At the DFT (r2SCAN) level, interstitial F at the Σ3 (112)[1-10] symmetric tilt grain boundary in fluorite CoSi2 (most stable interstitial site, one solute atom per 1.04 nm²) (remark: not checked against measurements) shows an E_seg relative to a bulk CoSi2 interstitial site (negative = bound) of -2.56 eV.
According to RPBE, interstitial B at the coincidence interface of Si-terminated CoSi2(111) with β-Si3N4(0001) (one solute atom per 0.49 nm², matched at 4:1 surface cells, rotated by 0°, Si3N4 strained by -1.2% and -1.2%) (remark: not checked against measurements; an idealized interface, with no sites tried inside the Si3N4) has a minimum segregation energy over all sites, referenced to an interstitial site in bulk CoSi2 (negative = attractive) of -1.16 eV.
According to DFT (r2SCAN), nitrogen incorporated interstitially at the coincidence phase boundary between Si-terminated, (111)-oriented CoSi2 and (0001)-oriented ruthenium (most favorable interstitial site, one solute per 0.86 nm² of interface, 7:13 coincidence of surface cells, twist angle 5.2°, in-plane strains of 2% and 2% in Ru) (remark: not checked against measurements; an idealized interface, with no sites tried inside the Ru) has an E_seg relative to a bulk CoSi2 interstitial site (negative = bound) of -0.92 eV.
According to r²SCAN+rVV10, interstitial B at the coincidence interface of Si-terminated CoSi2(111) with two sheets of graphene (1.10 nm² per solute atom, 3:7 coincidence of surface unit cells, 10.9° in-plane rotation, strain in graphene of 0.1% and 0.1%) (remark: not checked against measurements; an idealized interface, with no sites tried inside the graphene) has a minimum segregation energy over all sites, referenced to an interstitial site in bulk CoSi2 (negative = attractive) of -1.86 eV.
According to DFT (r2SCAN), interstitial F at the Si-terminated CoSi2(111) ∥ Ta-terminated WC-prototype TaN(0001) coincidence interface (A = 0.86 nm² per solute, coincidence lattice of 7:12 surface meshes, azimuthal rotation 10.9°, TaN strained by -2.2% and -2.2%) (remark: not checked against measurements; an idealized interface, with no sites tried inside the TaN) has a minimum segregation energy over all sites, referenced to an interstitial site in bulk CoSi2 (negative = attractive) of -2.19 eV.